Calculated properties

KCu4AsS4 (space group P21) | r2SCAN-L | ΔEf -0.4 eV/atom